NaBiCl4 (P-1, triclinic) was studied in r²SCAN, of the electrons alone, at long wavelengths, where its n_max − n_min equals 0.164 and its refractive index equals 1.936. Lu7Y2Pd6Cu (P4mm, tetragonal) was studied in r²SCAN, where its ΔHf equals -0.72 eV/atom. Within r²SCAN, VMoSi4 (P4/mmm) is found to have a ΔHf of -0.43 eV/atom. BaV3O6(AsO3)(TeO3) (P63) was studied in PBEsol, where its crystal density equals 4.58 g/cm³. Within r²SCAN, Ca3P2 (Pnma, orthorhombic) is found to have a volume of 25.3 Å^3/atom. CsAgCl2 (I-4m2, tetragonal) (temperature: 300) was studied in self-consistent phonons (a learned potential corrected by r²SCAN+rVV10, on DFT's structure as the potential relaxed it when warm), where its lowest static mode wavenumber in the superlattice at 300 K from SCPH using an r2SCAN-corrected machine-learned force field equals 16 1/cm, its SCPH static frequency of the lowest cell-doubling phonon at 300 K with an r2SCAN-corrected MLIP equals 24 1/cm, its static frequency of the lowest-lying zone-centre optic mode at 300 K by SCPH with an interatomic potential corrected to the r2SCAN level equals 42 1/cm, its lowest optical phonon frequency at q = 0 in the static limit, if the mode is polar, at 300 K from SCPH with a machine-learned potential corrected to r2SCAN equals 42 1/cm, its anharmonicity measure σ^A at 300 K (SCPH, structure relaxed with an r2SCAN+rVV10-corrected MLIP) equals 0.41 and its vibrational free energy F_vib at T = 300 K (SCPH, r²SCAN-corrected ML potential) equals -68.8 meV per atom. Within r²SCAN, Re2Os5C (P-6m2) is found to have a net magnetization of 0.00 μ_B/atom. Lu3Ir (Pnma, orthorhombic) was studied in r²SCAN+rVV10, where its net magnetization equals 0.00 μ_B/atom. Within r²SCAN, Na3Li4Mg3Cl13 (P6_3, hexagonal) is found to have a maximum longitudinal piezoelectric stress coefficient of 0.14 C/m2, a highest longitudinal piezoelectric charge constant of 9.3 pC/N, a maximum longitudinal piezoelectric voltage coefficient of 190.1 mV m/N, a maximum shear piezoelectric coefficient of 21.2 pC/N, a hydrostatic piezoelectric strain constant of 4.5 pC/N and a maximum electromechanical coupling coefficient k_t² of 1.6 %. chalcopyrite AgGaSe2 was studied in r²SCAN, where its r2SCAN electronic dielectric constant equals 7.77. In the lab, it shows an electronic permittivity of 6.8 (chalcopyrite). Th2Mo2C3 (C2/m) was studied in PBEsol, where its crystal density equals 10.50 g/cm³ and its electronic DOS g(EF) equals 0.35 per eV per atom. GaGeTe (R-3m, rhombohedral) (temperature: 600, doping: 20) was studied in a relaxation time of 10 fs in PBEsol with spin-orbit coupling, where its n-type PF_max (600 K, τ = 10 fs) equals 34.9 μW/(cm K²) and its maximum p-type power factor at 600 K (τ = 10 fs) equals 8.2 μW/(cm K²). Within r²SCAN+rVV10, Cs2AgAsBr6 (Fm-3m) is found to have a crystal density of 4.81 g/cm³, an energy above the lowest-energy combination of other phases of 1 meV per atom and a cohesive energy of the solid of 2.83 eV/atom. LaPtP (I4_1md, tetragonal) was studied in r²SCAN, where its crystal density equals 9.52 g/cm³, its energy above the lowest-energy combination of other phases equals -86 meV per atom, its cohesive energy of the solid equals 5.88 eV/atom and its electronic DOS g(EF) equals 0.41 per eV per atom. Ba2HgAs2 (Pmm2, orthorhombic) was studied in HSE06, where its calculated minimum direct band gap equals 0.54 eV. LuOI (P4/nmm, tetragonal) was studied in r²SCAN+rVV10, where its ΔHf equals -2.95 eV/atom. CsNiI3 (P6_3/mmc, hexagonal) was studied in r²SCAN+rVV10, where its net magnetization equals 0.00 μ_B/atom. Within r²SCAN+rVV10, averaged at 300 K, KSn2Se4 (Cm, monoclinic) is found to have an average hole effective mass of 3.00 mₑ. Lu2Ir2Ga (Immm) was studied in r²SCAN+rVV10, where its crystal density equals 14.12 g/cm³, its energy above the lowest-energy combination of other phases equals 6 meV per atom, its cohesive energy of the solid equals 6.45 eV/atom and its electronic DOS g(EF) equals 0.41 per eV per atom. Within r²SCAN, Mg2Sb (F-43m, cubic) is found to have a net magnetization of 0.00 μ_B/atom. Within r²SCAN, Mn3RuN (Pm-3m, cubic) is found to have a transport spin polarization (negative if minority spins dominate) of 0.0 %, a lowest Drude plasma frequency in any crystal direction of 2.85 eV, an intraband plasma frequency maximised over crystal directions of 2.85 eV, a resistivity × mean free path (ρλ) of 18.8 10⁻¹⁶ Ω m², a ρ0λ along the optimal transport axis of 18.8 10⁻¹⁶ Ω m² and a product of bulk resistivity and mean free path along the least favourable axis of 18.8 10⁻¹⁶ Ω m². Within r²SCAN, ZrCuGe (Pnma, orthorhombic) is found to have a crystal density of 7.81 g/cm³, an energy above the lowest-energy combination of other phases of 5 meV per atom, a cohesive energy of the solid of 5.13 eV/atom and an electronic DOS g(EF) of 0.40 per eV per atom. CuInTe2 (I-42d) was studied in HSE06, where its calculated energy gap equals 0.98 eV. As measured, it has a band gap of 0.96 eV. Within r²SCAN, Th2N2ClF (R3m, rhombohedral) is found to have a crystal density of 7.98 g/cm³ and a cohesive energy of the solid of 6.69 eV/atom.